DFT results

We ran HSE06 on a neutral Si-site vacancy (site 3 of 8) in ordered Si0.5Ge0.3125Sn0.1875 [P1, No. 1] (vs. pure elements, 32 atoms/cell) (remark: doubtful: it includes the strain energy of another functional's geometry) and found that its defect formation enthalpy ΔHf is 1.45 eV.
When neutral interstitial Al in BaPt4Al6 [P-6m2, No. 187] (vs. pure elements, 33 atoms/cell) is calculated with r²SCAN+SOC (remark: doubtful: it includes the strain energy of another functional's geometry), the defect formation enthalpy ΔHf is 2.18 eV.
We ran MACE-MPA-0+D3(BJ) (machine-learned potential) on neutral antisite Si on the Mg sublattice (4-fold site) in Mg4SnSiO8 [C2/m, No. 12] (vs. pure elements, 28 atoms/cell) and found that its defect formation enthalpy ΔHf is 4.38 eV.
When neutral antisite Al on the Cu sublattice in AgCuAl6 [Fm-3m, No. 225] (vs. pure elements, 32 atoms/cell) is calculated with r²SCAN (remark: doubtful), the defect formation enthalpy ΔHf is -0.04 eV.